compound  space group  case  method  remark  result
rhombohedral FeIr2Pd(11-20) slab  R-3m  film 5.4 angstroms in thickness  DFT-PBEsol  -  work function φ 5.04 eV
DyVO4  I41/a  -  sX-LDA  doubtful  net spin moment 0.83 Bohr magnetons per atom
monoclinic Ca2Sc3Se6  C2/m  -  DFT-r2SCAN  -  a 6.786 Å; cell length b 11.75 Å; lattice constant c 7.101 Å; mass density 4.262 g/cm^3; nearest-neighbor distance averaged over all atoms 2.766 Å; β (conventional cell) 108.6 degrees
monoclinic ScCr2Te4(010) slab  C2/m  film 9.9 angstroms in thickness  MACE-MPA-0 (machine-learned potential)  -  specific surface energy 0.55 J/m2
LiMgBN2  I-4m2  (100) surface, 3.8 Å film  HSEsol  -  theoretical energy gap 3.63 eV
tetragonal CaNi2Ga2  I4/mmm  -  MACE-MPA-0 (machine-learned potential)  -  frequency of the lowest Γ-point optical mode (negative values denote imaginary frequencies) 101.1 cm⁻¹
orthorhombic KGeNO(100) slab  Pca21  film 11.5 angstroms in thickness  HISS+SOC  -  ionisation energy 5.99 eV
CaCuSb  P63/mmc  (11-20) surface, 6.6 Å film  DFT-r2SCAN  -  electron affinity 3.56 eV
tetragonal La5Ag4Cu(101) slab  P4/mmm  film 7.2 angstroms in thickness  DFT-HSE06  -  theoretical energy gap 0.00 eV
RbLiBr2  Immm  neutral Li vacancy, 40-atom cell  WC  -  total spin moment ms of the cell 1 μB; largest atomic spin magnetic moment 0.391 μB
orthorhombic HfCoSi(001) slab  Pnma  film 14.0 angstroms in thickness  DFT-PBEsol  -  specific surface energy 2.93 J/m2
YCuBi2  P4/nmm  (100) surface, 9.0 Å film  r2SCAN+SOC  -  density of states N(E) averaged over approximately EF ± 0.2 eV 0.385 states/eV per atom